First-principles data

| Formula | Space group | Functional | Superconducting Tc (mu* = 0.10) [K] | Superconducting Tc (mu* = 0.16) [K] |
|---|---|---|---|---|
| monoclinic Hf2Zr2C3 | #12 | DFT (r2SCAN) | 0.35 | 0.00 |
| orthorhombic ZrP2 | #62 | DFT (r2SCAN) | 0.00 | 0.00 |
| SrMgIr2Si | P4/nmm | DFT (r2SCAN) | 0.00 | 0.00 |
| cubic ZrW2 | #227 | PBEsol+SOC | 0.00 | 0.00 |
| monoclinic Pd5Si2 | #15 | DFT (r2SCAN) | 0.30 | 0.00 |
| MgCu2-type BaPt2 | - | PBEsol+SOC | 0.15 | 0.00 |
| orthorhombic TiSi | #63 | DFT (r2SCAN) | 0.00 | 0.00 |
| tetragonal Ti4WIr3 | #139 | PBEsol+SOC | 1.2 | 0.26 |
| Mg3Zr12Zn | P4/mmm | DFT (r2SCAN) | 2.7 | 1.0 |
| orthorhombic Sb2Te | #63 | PBEsol+SOC | 5.4 | 3.3 |
| hexagonal NbSi2 | - | DFT (r2SCAN) | 0.67 | 0.00 |
| Ta3C2 | R-3m | DFT (r2SCAN) | 0.74 | 0.00 |